DFT results

PdFe3N (Pm-3m); PW91; density of states within about 0.4 eV of the Fermi level 0.927 states/eV per atom; spin polarisation near the Fermi level -52.12 %; largest spin moment on one atom 2.447 μB
RhMnP4 (P2/m), (110) face, 9.7 Å thin film; DFT (PBEsol); net magnetic moment 0.1 μB/atom
In2GaPAs2 (I-4m2), (100) face, 4.2 Å thin film; revPBE+D3 (remark: doubtful: it includes the strain energy of another functional's geometry); surface energy 0.6 J/m2
HfO2 (P42/nmc), (100) surface, 19.7 Å film; DFT (PBEsol); electron affinity 1.9 eV; vs lab value: HfO2 (phase not stated): electron affinity = 2.5 eV
GaAlO3 (Pmn21), (100) surface, 7.7 Å film; PBE+D3(BJ) (remark: doubtful: the cells may differ in a second way, such as a distortion that only some of them made, so their differences needn't come from the stated change); ionization energy 6.7 eV
ordered Hf0.25Ti0.75Si (Pm); DFT (PBE); density of states within about 0.4 eV of the Fermi level 0.377 states/eV per atom
Ni7Zr3HfGe6 (R-3m); DFT (PBEsol) (remark: doubtful: it includes the strain energy of another functional's geometry); energy of mixing from Hf4Ni7Ge6 and Zr4Ni7Ge6 in the Im-3m structure -0.708 meV/atom
HfZrTi2O8 (Pm); DFT (PBE) (remark: doubtful: it includes the strain energy of another functional's geometry); energy of mixing from HfTiO4 and ZrTiO4 in the Pmc21 structure 0.051 meV/atom
ordered AlAs0.5P0.5 (P-4m2), Ge substitutional on Al, site fraction 1/16; PBE+D3(BJ) (remark: doubtful: the moment doesn't fit the electron count, so bands are partly filled on this k-mesh); net spin moment of the cell 0.823 μB; largest spin moment on one atom 0.116 μB
Ag5Au (P-3m1), neutral native Ag interstitial, in the gold-rich limit, using a cell of 24 atoms; SevenNet-l3i5 (machine-learned potential); formation energy 3.8 eV
GaInBAs3 (P3m1); r2SCAN meta-GGA (remark: doubtful: it includes the strain energy of another functional's geometry); formation energy 0.0 eV/atom
rutile-type SiO2, (100) face, 6.3 Å thin film; revPBE (remark: doubtful: it includes the strain energy of another functional's geometry); surface energy 0.8 J/m2; vs lab value: SiO2 (amorphous): mean surface energy = 0.259 J/m² (296 K, surface enthalpy, dried precipitated silica gel, heat of solution calorimetry)
MoIrO5 (Amm2), (010) face, 9.8 Å thin film; revPBE; work function 5.1 eV
LiPd7 (Fm-3m), Mg substituting for Li, 1 in 4; SevenNet-l3i5 (machine-learned potential); substitution energy -0.9 eV
MgSnN2 (R3m), neutral N vacancy (next to 1 Mg and 3 Sn), 28-atom cell; r2SCAN meta-GGA; mean outward shift of the defect site's first shell of neighbours -0.013 Å; largest shift of a host atom 0.121 Å
AlIn2PAs2 (Cm), (010) face, 8.3 Å thin film; DFT-LDA; ionization energy 5.4 eV
ZrO2 (Pca21), (100) face, 7.9 Å thin film; HSE06@PBE; electron affinity 3.0 eV; vs lab value: ZrO2 (phase not stated): electron affinity = 2.07 eV
ordered Cd0.6Hg0.4S0.8Se0.2 (Cm), neutral Cu interstitial, 30-atom supercell, referenced to the pure elements; r²SCAN+D4 (remark: doubtful: it includes the strain energy of another functional's geometry); formation energy 1.0 eV
LiAu3, (111) film, about 9 Å thick, with Hg for the outermost Au; vdW-DF-C09 (remark: doubtful); work function 3.5 eV
Bi2O2S (I4/mmm), neutral antisite S on the Bi sublattice, 25-atom supercell, referenced to the pure elements; PW91 (remark: doubtful: it includes the strain energy of another functional's geometry); formation energy 3.1 eV
ordered In0.75Al0.25P0.75Sb0.25 (Amm2), neutral antisite In on the Sb sublattice, 32-atom host supercell; DFT (PBE); mean outward shift of the defect site's first shell of neighbours 0.012 Å; largest shift of a host atom 0.158 Å
In3NAs2 (P3m1), O substitutional on N, site fraction 1/4; r2SCAN meta-GGA; lattice constant a 4.185 Å; lattice constant c 9.930 Å; mean distance from the doped site to its 4 nearest neighbours 2.537 Å; change in volume per atom 3.361 %
ordered Sn0.5Si0.5O2 (P21), N substitutional on O (site 7 of 8), site fraction 1/16; WC; net spin moment of the cell 1 μB; largest spin moment on one atom 0.291 μB
MgCdSe2 (P3m1), (11-20) surface, 4.3 Å film; DFT-LDA; ionization energy 6.4 eV
ordered Ga0.5Al0.5N (Cm), neutral Cu interstitial, 36-atom supercell, referenced to the pure elements; PBE+D3(BJ) (remark: doubtful: it includes the strain energy of another functional's geometry); formation energy 6.4 eV
Mn3Sn (P63/mmc), (0001) surface, 6.4 Å film; DFT (PBE); work function 4.4 eV
orthorhombic NiGe (Pnma), (100) face, 10.8 Å thin film; DFT (PBEsol); work function 4.7 eV
Al2GaSbAs2 (I-4m2), (100) face, 8.4 Å thin film; PET-OMat-S (machine-learned potential); surface energy 0.6 J/m2
AlYO3 (R-3c), (11-20) face, 5.3 Å thin film; PBE0@PBE; electron affinity 1.6 eV
K2HgAs (P63/mmc), (10-10) surface, 9.0 Å film; DFT (PBE); ionization energy 2.3 eV
ordered Mg0.8Zn0.2O (Immm), (001) face, 7.4 Å thin film; PBEsol+D3(BJ); electron affinity 2.7 eV
ordered Ba0.5Ca0.5 (Pm-3m), (110) face, 9.8 Å thin film; DFT (PBEsol); surface energy 0.4 J/m2